DFT (r2SCAN) gives tetragonal SnZn2Ni5 (I4/mmm) a calculated electronic band gap of 0.00 eV.

DFT (r2SCAN) predicts that rhombohedral TaRbO3 (R3m) has a magnetization M of 0.00 μB/atom.

DFT (r2SCAN) predicts that tetragonal AlZr4Ge7 (I-4m2) has a magnetization M of 0.00 μB/atom.

r2SCAN+rVV10 predicts that Ag2ZnSiSeS3 (Cm) has a magnetization M of 0.00 μB/atom.